rhombohedral Al4C3 in R-3m by PBEsol, with the gap widened to HSE06's => electronic permittivity with the gap widened to HSE06's 7.1, static permittivity with the gap widened to HSE06's 15.8
Be5Te4S in P21 by PBEsol, with the gap widened to HSE06's => electronic permittivity with the gap widened to HSE06's 6.5, static permittivity with the gap widened to HSE06's 7.8
YAg3Se3 in R-3, carriers: electrons by PBEsol, with the gap widened to HSE06's => electronic permittivity with the gap widened to HSE06's 8.2, static permittivity with the gap widened to HSE06's 18.5
Ga2Si2As2TeSe in P3m1, carriers: holes by PBEsol, with the gap widened to HSE06's => electronic permittivity with the gap widened to HSE06's 9.3, static permittivity with the gap widened to HSE06's 10.6
Al3AsP2 in I-4m2, carriers: electrons by PBEsol, with the gap widened to HSE06's => electronic permittivity with the gap widened to HSE06's 7.8, static permittivity with the gap widened to HSE06's 9.9
ScTeI in Pmmn, carriers: electrons by PBEsol, with the gap widened to HSE06's => electronic permittivity with the gap widened to HSE06's 7.4, static permittivity with the gap widened to HSE06's 17.3
ZnBeS2 in I-42d, carriers: both by PBEsol, with the gap widened to HSE06's => electronic permittivity with the gap widened to HSE06's 5.1, static permittivity with the gap widened to HSE06's 7.8
ZnSiSb2 in I-42d, carriers: electrons by PBEsol, with the gap widened to HSE06's => electronic permittivity with the gap widened to HSE06's 14.0, static permittivity with the gap widened to HSE06's 14.9
calcium gallate in Fd-3m, carriers: electrons by PBEsol, with the gap widened to HSE06's => electronic permittivity with the gap widened to HSE06's 3.5, static permittivity with the gap widened to HSE06's 11.4
AlGeSe3 in R-3, carriers: electrons by PBEsol, with the gap widened to HSE06's => electronic permittivity with the gap widened to HSE06's 8.2, static permittivity with the gap widened to HSE06's 12.4
WMoSe2S2 in P-6m2, carriers: holes by PBEsol, with the gap widened to HSE06's => electronic permittivity with the gap widened to HSE06's 12.2, static permittivity with the gap widened to HSE06's 12.4
ZnSb2 in Pna21, carriers: electrons by PBEsol, with the gap widened to HSE06's => electronic permittivity with the gap widened to HSE06's 12.9, static permittivity with the gap widened to HSE06's 13.7